Within r2SCAN, a nearest-neighbor In_{Ga}–Zr_{Ga} pair in beta-Ga₂O₃ (No. 12) (defect charge +1, Ga site with CN = 6, host d(Ga–O) = 1.94–2.07 Å) is found to have an O Bader charge averaged over 2 atoms located 3.4 Å from the center of the defect of -1.29 e, a Ga Bader charge averaged over 2 atoms located 4.1 Å from the center of the defect of 2.00 e, a QTAIM charge of a single Ga atom 4.2 Å away from the defect centre of 1.92 e, a QTAIM charge of a single O atom 4.7 Å away from the defect centre of -1.30 e and a QTAIM charge of a single Ga atom 4.8 Å away from the defect centre of 1.91 e.
Within ωB97M-V/SMD//B3LYP-D4, the aqueous cleavage of the In-As bond of In(OH)2(H2O)-AsH2 (a cluster model of InAs) by OH⁻ (6 further explicit waters, etchant at 1 mol/L, hydrolysis) (remark: this method missed its lab check; includes the metal's uptake of water; the metal may hold too few waters) is found to have a ΔG(separated reactants → reactant complex) at 25 °C of -45.8 kJ/mol, a ΔG(TS1) relative to the separated reactants, In-As bond breaking, 25 °C of 54.1 kJ/mol, a Gibbs energy of the intermediate relative to the separated reactants, with the bond broken and no new group other than water on the metal, 25 °C of 45.2 kJ/mol, a ΔG of TS2 vs. separated reactants (H transfer, 25 °C) of 57.4 kJ/mol and a Gibbs energy ΔG of the post-reactive complex relative to the reactants at infinite separation (25 °C) of -0.2 kJ/mol.